Relaxed structures from a DFT study of these cases:
- a layer of atomic O on the Si-terminated C49-TiSi2(021) surface; axes a < c < b, 4.9 O atoms/nm²
- subsurface interstitial O under the Si-terminated C49-TiSi2(021) surface; axes a < c < b
- inward diffusion of O at the Si-terminated C49-TiSi2(021) surface; axes a < c < b
- outward diffusion of O at the Si-terminated C49-TiSi2(021) surface; axes a < c < b
- the transition state for diffusion of O into the Si-terminated C49-TiSi2(021) surface; axes a < c < b

They can include metastable forms, forms that only their symmetry keeps from distorting, and reference structures, such as a clean host or a free molecule. Many lattices were held, and may come from another functional. Learned potentials proposed many of the starting structures, and made any amorphous part.

A slab (4 O, 48 Si and 24 Ti atoms), relaxed in rev-vdW-DF2 with the first 24 atoms held:
76
Lattice="9.3262 0 0 -3.2944 8.7249 0 0 0 25.3" pbc="T T F"
Si 5.663 0.383 5.5
Si 7.674 3.291 5.5
Si 0.358 6.2 5.5
Si 3.088 2.163 5.871
Si 5.099 5.072 5.871
Si -2.217 7.98 5.871
Ti 8.273 0.728 6.526
Ti 0.958 3.636 6.526
Ti 2.968 6.545 6.526
Ti 5.544 2.615 6.798
Ti -1.771 5.523 6.798
Ti 0.239 8.431 6.798
Si 1.403 1.179 7.454
Si 3.414 4.087 7.454
Si 5.425 6.996 7.454
Si 6.144 0.051 7.824
Si 8.154 2.959 7.824
Si 0.839 5.868 7.824
Si 4.296 1.328 8.66
Si 6.307 4.237 8.66
Si -1.009 7.145 8.66
Si 9.037 0.2 9.031
Si 1.721 3.109 9.031
Si 3.732 6.017 9.031
Ti 6.916 1.685 9.704
Ti -0.413 4.582 9.701
Ti 1.611 7.479 9.72
Ti 2.164 0.627 9.984
Ti 4.179 3.546 10.013
Ti 6.203 6.472 10.008
Si 0.043 2.14 10.646
Si 4.091 7.961 10.616
Si 2.048 5.034 10.662
Si 4.788 0.979 10.989
Si 6.785 3.923 10.997
Si -0.53 6.814 11.006
Si 2.907 2.178 11.81
Si 4.932 5.221 11.812
Si -2.362 8.104 11.857
Si 7.658 1.164 12.231
Si 0.347 4.066 12.229
Si 2.429 7.04 12.214
Ti 5.538 2.619 12.847
Ti -1.772 5.532 12.897
Ti 0.205 8.471 12.887
Ti 2.924 4.298 13.018
Ti 4.876 7.459 13.148
Ti 0.776 1.608 13.188
O 2.075 6.003 13.765
Si 5.964 0.155 13.852
Si 7.988 3.085 13.857
Si 5.35 4.876 14.145
Si 0.368 6.148 14.147
Si 3.379 1.959 14.156
Si -1.938 7.805 14.204
Si 1.538 3.334 15.044
Si 3.495 6.137 14.985
Si 8.862 0.314 15.128
Si 6.221 2.139 15.338
Si -1.195 4.98 15.513
Si 0.881 8.072 15.483
Ti 2.084 0.812 16.01
Ti 4.073 3.649 15.975
Ti 6.033 6.473 16
Ti -0.677 2.571 16.489
Ti 3.343 8.434 16.475
Ti 1.138 5.545 16.751
Si 4.483 1.319 17.075
Si 6.371 4.041 17.099
Si -1.183 7.239 17.192
Si 3.687 5.957 17.299
Si 1.776 3.063 17.376
Si 9.237 0.04 17.459
O 5.646 0.481 17.919
O 7.559 3.226 17.927
O 0.022 6.394 17.993

A slab (4 O, 48 Si and 24 Ti atoms), relaxed in rev-vdW-DF2 with the first 24 atoms held:
76
Lattice="9.3262 0 0 -3.2944 8.7249 0 0 0 25.3" pbc="T T F"
Si 5.663 0.383 5.5
Si 7.674 3.291 5.5
Si 0.358 6.2 5.5
Si 3.088 2.163 5.871
Si 5.099 5.072 5.871
Si -2.217 7.98 5.871
Ti 8.273 0.728 6.526
Ti 0.958 3.636 6.526
Ti 2.968 6.545 6.526
Ti 5.544 2.615 6.798
Ti -1.771 5.523 6.798
Ti 0.239 8.431 6.798
Si 1.403 1.179 7.454
Si 3.414 4.087 7.454
Si 5.425 6.996 7.454
Si 6.144 0.051 7.824
Si 8.154 2.959 7.824
Si 0.839 5.868 7.824
Si 4.296 1.328 8.66
Si 6.307 4.237 8.66
Si -1.009 7.145 8.66
Si 9.037 0.2 9.031
Si 1.721 3.109 9.031
Si 3.732 6.017 9.031
Ti 6.913 1.667 9.711
Ti -0.401 4.577 9.711
Ti 1.614 7.481 9.713
Ti 2.174 0.646 10.009
Ti 4.184 3.56 10.014
Ti 6.19 6.461 10.014
Si 0.042 2.12 10.62
Si 2.058 5.032 10.64
Si 4.062 7.931 10.64
Si 4.765 0.998 10.99
Si 6.773 3.914 10.984
Si -0.535 6.823 10.99
Si 2.918 2.287 11.836
Si -2.393 8.095 11.837
Si 4.918 5.197 11.857
Si 7.682 1.139 12.209
Si 0.364 4.045 12.209
Si 2.38 6.951 12.245
Ti 5.547 2.609 12.835
Ti -1.765 5.523 12.835
Ti 0.27 8.41 12.88
Ti 0.805 1.593 13.139
Ti 2.811 4.514 13.215
Ti 4.813 7.41 13.215
Si 6.016 0.191 13.808
Si 8.006 3.063 13.804
Si 0.661 5.938 13.809
Si 3.412 1.925 14.136
Si 5.453 4.826 14.148
Si -1.878 7.761 14.137
Si 8.965 0.332 15.052
Si 1.571 3.131 15.051
Si 6.241 2.184 15.338
Si -1.124 5.026 15.339
Si 3.653 6.069 15.255
Si 0.92 7.964 15.36
Ti 4.098 3.557 15.926
Ti 6.159 6.542 15.926
Ti 2.18 0.645 16.001
O 2.249 7.041 16.168
Ti -0.66 2.606 16.432
Ti 1.233 5.287 16.477
Ti 3.533 8.609 16.476
Si 4.522 1.271 17.007
Si 6.404 4.17 16.983
Si -0.883 6.961 17.01
Si 9.259 0.149 17.381
Si 1.846 2.921 17.379
Si 4.432 5.527 17.669
O 7.584 3.354 17.826
O 5.714 0.507 17.88
O 0.255 6.112 17.877

A slab (4 O, 48 Si and 24 Ti atoms), relaxed in rev-vdW-DF2 with the first 24 atoms held:
76
Lattice="9.3262 0 0 -3.2944 8.7249 0 0 0 25.3" pbc="T T F"
Si 5.663 0.383 5.5
Si 7.674 3.291 5.5
Si 0.358 6.2 5.5
Si 3.088 2.163 5.871
Si 5.099 5.072 5.871
Si -2.217 7.98 5.871
Ti 8.273 0.728 6.526
Ti 0.958 3.636 6.526
Ti 2.968 6.545 6.526
Ti 5.544 2.615 6.798
Ti -1.771 5.523 6.798
Ti 0.239 8.431 6.798
Si 1.403 1.179 7.454
Si 3.414 4.087 7.454
Si 5.425 6.996 7.454
Si 6.144 0.051 7.824
Si 8.154 2.959 7.824
Si 0.839 5.868 7.824
Si 4.296 1.328 8.66
Si 6.307 4.237 8.66
Si -1.009 7.145 8.66
Si 9.037 0.2 9.031
Si 1.721 3.109 9.031
Si 3.732 6.017 9.031
Ti 6.912 1.667 9.707
Ti -0.406 4.575 9.708
Ti 1.611 7.491 9.698
Ti 2.174 0.642 10.021
Ti 4.178 3.555 10.009
Ti 6.195 6.469 10.007
Si 0.047 2.117 10.633
Si 2.043 5.029 10.63
Si 4.072 7.942 10.626
Si 4.773 0.998 10.999
Si 6.777 3.903 10.984
Si -0.528 6.813 10.993
Si 4.934 5.192 11.827
Si 2.926 2.265 11.855
Si -2.372 8.078 11.876
Si 7.689 1.135 12.214
Si 0.355 4.051 12.234
Si 2.401 6.975 12.186
Ti 5.563 2.624 12.85
Ti -1.804 5.508 12.826
Ti 0.26 8.403 12.897
Ti 2.824 4.498 13.118
Ti 0.807 1.583 13.177
Ti 4.818 7.41 13.182
Si 6.015 0.167 13.811
Si 8.03 3.046 13.827
Si 0.747 5.968 13.769
Si 5.33 4.885 14.144
Si 3.442 1.942 14.165
Si -1.861 7.694 14.201
Si 8.933 0.243 15.107
Si 1.63 3.218 15.089
Si 3.425 6.098 15.081
Si -1.345 4.968 15.311
Si 6.261 2.122 15.351
O 0.295 5.525 15.446
Si 0.997 8.102 15.393
Ti 2.158 0.686 15.968
Ti 4.153 3.606 16.002
Ti 6.073 6.465 16.016
Ti 3.391 8.42 16.45
Ti -0.628 2.467 16.472
Si 4.464 1.267 17.098
Si 6.508 4.052 17.078
Ti 1.48 5.481 17.058
Si -1.095 7.242 17.261
Si 1.877 2.954 17.4
Si 3.947 5.947 17.391
Si 9.252 0.026 17.462
O 5.66 0.422 17.891
O 7.706 3.245 17.905
O 0.119 6.348 17.997

A slab (4 O, 48 Si and 24 Ti atoms), relaxed in rev-vdW-DF2 with the first 24 atoms held:
76
Lattice="9.3262 0 0 -3.2944 8.7249 0 0 0 25.3" pbc="T T F"
Si 5.663 0.383 5.5
Si 7.674 3.291 5.5
Si 0.358 6.2 5.5
Si 3.088 2.163 5.871
Si 5.099 5.072 5.871
Si -2.217 7.98 5.871
Ti 8.273 0.728 6.526
Ti 0.958 3.636 6.526
Ti 2.968 6.545 6.526
Ti 5.544 2.615 6.798
Ti -1.771 5.523 6.798
Ti 0.239 8.431 6.798
Si 1.403 1.179 7.454
Si 3.414 4.087 7.454
Si 5.425 6.996 7.454
Si 6.144 0.051 7.824
Si 8.154 2.959 7.824
Si 0.839 5.868 7.824
Si 4.296 1.328 8.66
Si 6.307 4.237 8.66
Si -1.009 7.145 8.66
Si 9.037 0.2 9.031
Si 1.721 3.109 9.031
Si 3.732 6.017 9.031
Ti 6.911 1.684 9.718
Ti -0.41 4.592 9.72
Ti 1.633 7.491 9.694
Ti 2.208 0.669 9.956
Ti 4.163 3.519 9.995
Ti 6.169 6.422 9.997
Si 0.028 2.137 10.64
Si 2.048 5.025 10.646
Si 4.02 7.952 10.625
Si 4.778 0.997 10.998
Si 6.752 3.92 11.018
Si -0.403 6.849 10.983
Si 4.792 5.068 11.841
Si 2.93 2.26 11.882
Si -2.142 8.418 11.903
O 6.354 6.975 11.981
Si 7.708 1.118 12.24
Si 0.346 4.068 12.242
Si 2.376 6.946 12.247
Ti 5.543 2.583 12.883
Ti -1.724 5.575 12.888
Ti 0.282 8.437 12.902
Ti 2.771 4.475 13.207
Ti 4.765 7.367 13.232
Ti 0.79 1.669 13.264
Si 6.009 0.151 13.872
Si 7.985 3.081 13.86
Si 0.693 5.976 13.888
Si 3.417 1.939 14.212
Si 5.416 4.829 14.154
Si -1.744 7.812 14.316
Si 8.947 0.285 15.115
Si 1.602 3.225 15.144
Si 3.584 6.074 15.115
Si 6.281 2.11 15.39
Si -1.04 5.029 15.39
Si 0.972 7.944 15.442
Ti 4.158 3.575 16.014
Ti 6.168 6.482 15.964
Ti 2.159 0.735 16.097
Ti -0.609 2.577 16.49
Ti 1.382 5.498 16.528
Ti 3.453 8.363 16.484
Si 4.554 1.205 17.083
Si 6.466 4.165 17.092
Si -0.914 7.047 17.136
Si 3.904 5.874 17.436
Si 9.232 0.098 17.456
Si 1.869 3.043 17.457
O 5.727 0.389 17.924
O 7.65 3.317 17.887
O 0.298 6.222 17.918

A slab (4 O, 48 Si and 24 Ti atoms), relaxed in rev-vdW-DF2 with the first 24 atoms held:
76
Lattice="9.3262 0 0 -3.2944 8.7249 0 0 0 25.3" pbc="T T F"
Si 5.663 0.383 5.5
Si 7.674 3.291 5.5
Si 0.358 6.2 5.5
Si 3.088 2.163 5.871
Si 5.099 5.072 5.871
Si -2.217 7.98 5.871
Ti 8.273 0.728 6.526
Ti 0.958 3.636 6.526
Ti 2.968 6.545 6.526
Ti 5.544 2.615 6.798
Ti -1.771 5.523 6.798
Ti 0.239 8.431 6.798
Si 1.403 1.179 7.454
Si 3.414 4.087 7.454
Si 5.425 6.996 7.454
Si 6.144 0.051 7.824
Si 8.154 2.959 7.824
Si 0.839 5.868 7.824
Si 4.296 1.328 8.66
Si 6.307 4.237 8.66
Si -1.009 7.145 8.66
Si 9.037 0.2 9.031
Si 1.721 3.109 9.031
Si 3.732 6.017 9.031
Ti 6.927 1.679 9.728
Ti -0.4 4.575 9.724
Ti 1.596 7.471 9.737
Ti 6.271 6.376 9.933
Ti 2.166 0.636 10.034
Ti 4.181 3.559 10.041
Si 3.89 8.093 10.576
Si 0.043 2.11 10.668
Si 2.044 5.02 10.663
Si 4.745 1.02 11.015
Si 6.81 3.883 11.027
Si -0.579 6.824 11.026
O 5.296 7.515 11.383
Si 2.898 2.277 11.886
Si 5.002 5.086 11.949
Si -2.392 8.101 11.889
Si 7.618 1.231 12.318
Si 0.349 4.049 12.252
Si 2.339 6.955 12.275
Ti 5.514 2.625 12.922
Ti -1.77 5.519 12.911
Ti 0.245 8.437 12.913
Ti 0.77 1.593 13.205
Ti 2.805 4.502 13.196
Ti 4.744 7.426 13.389
Si 5.945 0.169 13.891
Si 7.986 3.086 13.902
Si 0.67 5.971 13.882
Si 3.394 1.939 14.207
Si -1.934 7.753 14.185
Si 5.428 4.838 14.253
Si 1.568 3.2 15.108
Si 8.89 0.316 15.158
Si 3.549 6.07 15.157
Si 6.239 2.129 15.434
Si -1.078 5.042 15.435
Si 0.927 7.923 15.426
Ti 2.112 0.675 16.013
Ti 4.117 3.575 16.04
Ti 6.131 6.502 16.047
Ti -0.637 2.593 16.524
Ti 1.357 5.465 16.533
Ti 3.393 8.374 16.506
Si 4.437 1.206 17.101
Si 6.449 4.138 17.121
Si -0.873 7.034 17.112
Si 1.852 2.987 17.434
Si 9.198 0.106 17.473
Si 3.859 5.875 17.473
O 5.627 0.381 17.915
O 7.631 3.307 17.942
O 0.312 6.217 17.942
